First-principles data

compound	symmetry	functional	result
Ru4Nb5Ta	C2/m	r2SCAN meta-GGA	tantalum 5d occupation number per atom 3.7; mean energy of the filled tantalum 5d states measured from the Fermi level -3.26 eV; niobium 4d occupation number per atom 4.1; mean energy of the filled niobium 4d states measured from the Fermi level -3.07 eV; ruthenium 4d occupation number per atom 7.2; mean energy of the filled ruthenium 4d states measured from the Fermi level -3.50 eV
NdP3O9·3H2O	P-6	r2SCAN meta-GGA	K0 45 GPa
Zn4Rh5Co	P4/mmm	r2SCAN meta-GGA	calculated E_gap 0.00 eV
Co2TbB2	I4/mmm	r2SCAN meta-GGA	terbium 5d occupation number per atom 2.1; mean energy of the filled terbium 5d states measured from the Fermi level -3.28 eV; cobalt 3d occupation number per atom 7.8; mean energy of the filled cobalt 3d states measured from the Fermi level -2.42 eV; boron 2p occupation number per atom 2.5; mean energy of the filled boron 2p states measured from the Fermi level -3.53 eV
GaK2Sb2	Pnma	r²SCAN+rVV10	formation energy -0.53 eV per atom
Ga2Ba3Se6	C2/c	r²SCAN+rVV10	electron effective mass along the b axis 0.54 m_e; effective electron mass at 13° to the [101] direction 0.64 m_e; effective electron mass at 13° to the [10−1] direction 2.2 m_e
VTaB4	Immm	r2SCAN meta-GGA	reflectivity for light of wavelength 450 nm 49 %; reflectivity for light of wavelength 550 nm 64 %; reflectivity for light of wavelength 633 nm 71 %; reflectivity for light of wavelength 650 nm 72 %
In4MnLa	Pmma	r2SCAN meta-GGA	calculated E_gap 0.00 eV
Cu2BaTlCl6	C2/c	r²SCAN+U+rVV10	mean atoms-in-molecules (AIM) basin volume for Tl 29.5 Å^3; mean atoms-in-molecules (AIM) basin volume for Ba 26.1 Å^3; mean atoms-in-molecules (AIM) basin volume for Cu 17.1 Å^3; mean atoms-in-molecules (AIM) basin volume for Cl 30.8 Å^3
RhLuF7	P2_1	r2SCAN meta-GGA	formation energy -2.88 eV per atom
Cu2CaLiCl6	P-1	r²SCAN+U	copper 3d occupation number per atom 9.6; Cu 3d-band center vs. VBM (occupied states) -2.40 eV; chlorine 3p occupation number per atom 5.7; Cl 3p-band center vs. VBM (occupied states) -2.60 eV
Ce2Ta2O7Cl2	C2/m	r²SCAN+U	cerium 5d occupation number per atom 1.2; Ce 5d-band center vs. VBM (occupied states) -4.79 eV; cerium 4f occupation number per atom 1.2; Ce 4f-band center vs. VBM (occupied states) -0.35 eV; tantalum 5d occupation number per atom 2.3; Ta 5d-band center vs. VBM (occupied states) -6.02 eV
AmPdSr2O6	P2_1/c	r2SCAN meta-GGA	current spin polarisation P 100 %
Pt2RhIn	I-4m2	r2SCAN meta-GGA	mean atoms-in-molecules (AIM) basin volume for Pt 17.6 Å^3; mean atoms-in-molecules (AIM) basin volume for Rh 15.3 Å^3; mean atoms-in-molecules (AIM) basin volume for In 13.2 Å^3
HfZr2Ni	Cmcm	r2SCAN meta-GGA	calculated Eg (with SOC) 0.00 eV
Zn3Cu12Si	P4/mmm	r2SCAN meta-GGA	mean atoms-in-molecules (AIM) basin volume for Cu 11.8 Å^3; mean atoms-in-molecules (AIM) basin volume for Zn 11.7 Å^3; mean atoms-in-molecules (AIM) basin volume for Si 13.2 Å^3
CdLiCs2Br5	Cmc2_1	r²SCAN + spin-orbit coupling	spin splitting of the valence band 0.00 meV; valence-band spin-splitting strength αv 0.05 eV Å; magnitude of the conduction-band spin splitting 0.00 meV
PdNi3Fe4	Pmma	r2SCAN meta-GGA	cell volume per atom 11.8 Å³/atom
SnAl2La2	Cmcm	r2SCAN meta-GGA	calculated E_gap 0.00 eV
In2AuYb	Cmcm	r2SCAN meta-GGA	real part of the dielectric constant at a wavelength of 633 nm -2.6; dielectric loss factor ε″ at 633 nm wavelength 24
WMo2Al8	C2/m	r2SCAN meta-GGA	mean Bader effective charge QB of W -3.52 e; mean Bader effective charge QB of Mo -2.63 e; mean Bader effective charge QB of Al 1.10 e
Y5As2O10Cl	C2/m	r2SCAN meta-GGA	electron effective mass 1.50 m_e
Mn4OF6	P4_2/nmc	r²SCAN+U	mean atoms-in-molecules (AIM) basin volume for Mn 10.2 Å^3; mean atoms-in-molecules (AIM) basin volume for O 15.4 Å^3; mean atoms-in-molecules (AIM) basin volume for F 12.7 Å^3
Ga2Zn2ZrSc	P-3m1	r2SCAN meta-GGA	Sc-3d N(EF) per eV per Sc atom 0.86; Zr-4d N(EF) per eV per Zr atom 0.88; Zn-3d N(EF) per eV per Zn atom 0.014; Ga-4s N(EF) per eV per Ga atom 0.008; Ga-4p N(EF) per eV per Ga atom 0.17